Formula; Symmetry; System; Functional; Remark; Result
Hf3P2S3; P-62m; -4.5% (0001) biaxial strain; DFT (PBEsol); -; density of states within about 0.2 eV of the Fermi level 0.169 states/eV per atom
Ge5Si3C2; R3m; -1.5% biaxial strain in the (0001) plane; GFN1-xTB (tight binding); -; density of states within about 0.2 eV of the Fermi level 0.171 states/eV per atom
Nd2PdO4; I4/mmm; -; r2SCAN+rVV10; -; "density of states within about 0.2 eV of the Fermi level 2.390 states/eV per atom; largest spin moment on one atom 0.028 μB"
hcp Mg; P63/mmc; +2% biaxial strain in the (0001) plane, other dimensions held; RPBE; -; "density of states within about 0.2 eV of the Fermi level 0.419 states/eV per atom; mean Fermi velocity 9.919 10⁵ m/s"
ordered Ta0.5Nb1.5AsN; Pmm2; -; DFT (LDA); -; density of states within about 0.2 eV of the Fermi level 0.210 states/eV per atom
TaNbWC3; P3m1; [0001] axis strained uniaxially by -0.75%; DFT (PBEsol); doubtful: the k-mesh, or the interpolation on it, may be too coarse; density of states within about 0.2 eV of the Fermi level 0.386 states/eV per atom
ordered In0.5Al0.5Sb; Cm; -; PBEsol+SOC; -; density of states within about 0.2 eV of the Fermi level 0.436 states/eV per atom
VNb3N4; R-3m; pressurized to 10 GPa; DFT (PBEsol); -; density of states within about 0.2 eV of the Fermi level 0.558 states/eV per atom
ordered Hf0.5Zr0.25Ti0.25Si; Pm; -1.5% (100) biaxial strain; DFT (PBE); -; density of states within about 0.2 eV of the Fermi level 0.267 states/eV per atom
Pt2Pd3RuSi3; Pm; [100] axis strained uniaxially by -2.25%; DFT (PBEsol); -; "density of states within about 0.2 eV of the Fermi level 0.402 states/eV per atom; energy relative to the unstrained cell 2.863 meV/atom; uniaxial stress, positive in tension -2.797 GPa"
TiNiSi4; F222; pressurized to 5 GPa; PW91; -; density of states within about 0.2 eV of the Fermi level 0.553 states/eV per atom
CuZnO2; Cm; -; DFT (PBE); -; "density of states within about 0.2 eV of the Fermi level 0.764 states/eV per atom; spin polarisation near the Fermi level -28.75 %"
Ca2SnSb; Amm2; +0.8% (010) biaxial strain; DFT (PBEsol); -; "density of states within about 0.2 eV of the Fermi level 0.582 states/eV per atom; mean Fermi velocity 4.808 10⁵ m/s; mean in-plane stress, positive in tension 0.619 GPa"
Ru3SiGe4; P3m1; under biaxial strain of -2.25% in the (0001) plane, other dimensions fixed; PBE+SOC; -; density of states within about 0.2 eV of the Fermi level 0.710 states/eV per atom
Sc5N4P; C2/m; [010] axis strained uniaxially by -0.5%; DFT (PBE); -; "density of states within about 0.2 eV of the Fermi level 0.091 states/eV per atom; energy relative to the unstrained cell 0.299 meV/atom; uniaxial stress, positive in tension -1.415 GPa"
ScNbSi2; Amm2; lattice parameters set to ScNbGe2 values; rSCAN; -; "density of states within about 0.2 eV of the Fermi level 0.568 states/eV per atom; mean Fermi velocity 3.868 10⁵ m/s"
TiInN2; C2/m; -; DFT (PBE); -; density of states within about 0.2 eV of the Fermi level 0.419 states/eV per atom
TiIr4Al; F-43m; -; r2SCAN+rVV10; -; density of states within about 0.2 eV of the Fermi level 0.773 states/eV per atom
C15 Au2Bi; -; -; TPSS; -; density of states within about 0.2 eV of the Fermi level 0.232 states/eV per atom
B2 NiAl; Pm-3m; +1.6% biaxial strain in the (110) plane; DFT (PBE); -; "density of states within about 0.2 eV of the Fermi level 0.422 states/eV per atom; mean Fermi velocity 7.213 10⁵ m/s; energy relative to the unstrained cell 5.749 meV/atom; mean in-plane stress, positive in tension 4.577 GPa"
vanadium(III) oxide bromide; -; sheet, in-plane ε_xx = ε_yy = +2%; optB86b-vdW+U; doubtful: the run may have ended in a false, metastable or unconverged electronic or spin state; "density of states within about 0.2 eV of the Fermi level 0.694 states/eV per atom; spin polarisation near the Fermi level 100 %; largest spin moment on one atom 1.994 μB"
hexagonal manganese monotelluride; -; under biaxial strain of -3% in the (0001) plane, other dimensions fixed; DFT (PBEsol); doubtful; density of states within about 0.2 eV of the Fermi level 0.230 states/eV per atom
LiCaMg2; P4/mmm; under biaxial strain of +3.6% in the (001) plane, other dimensions fixed; SCAN; -; "density of states within about 0.2 eV of the Fermi level 0.530 states/eV per atom; mean in-plane stress, positive in tension 1.815 GPa"
ordered Mg0.25Cd0.25Zn0.5O; P4mm; -; SCAN; -; density of states within about 0.2 eV of the Fermi level 0.058 states/eV per atom
D022 tantalum trialuminide; I4/mmm; lattice parameters set to MoAl3 values; RPBE; -; density of states within about 0.2 eV of the Fermi level 0.149 states/eV per atom
Ni3Au2Cd3; Pmmm; -0.8% (001) biaxial strain; DFT (PBEsol); -; density of states within about 0.2 eV of the Fermi level 0.426 states/eV per atom
TiVO4; Cmmm; [001] axis strained uniaxially by -1%; DFT (PBEsol); -; "density of states within about 0.2 eV of the Fermi level 0.456 states/eV per atom; spin polarisation near the Fermi level 97.55 %; largest spin moment on one atom 0.936 μB"
Nb2ZrN3; I4/mmm; -; DFT (PBE); -; density of states within about 0.2 eV of the Fermi level 0.413 states/eV per atom
TaCu; R-3m; -; DFT (PBEsol); -; density of states within about 0.2 eV of the Fermi level 0.759 states/eV per atom
LiFeH4; Cmmm; -; DFT (LDA); -; "density of states within about 0.2 eV of the Fermi level 0.416 states/eV per atom; spin polarisation near the Fermi level -84.42 %; largest spin moment on one atom 1.424 μB"
WHfCSi; R3m; -; DFT (PBEsol); doubtful; density of states within about 0.2 eV of the Fermi level 0.391 states/eV per atom
NiAg2Hg; C2/m; +0.8% biaxial strain in the (100) plane; DFT (PBE); -; "density of states within about 0.2 eV of the Fermi level 0.476 states/eV per atom; mean Fermi velocity 6.359 10⁵ m/s; energy relative to the unstrained cell 0.936 meV/atom; mean in-plane stress, positive in tension 1.029 GPa"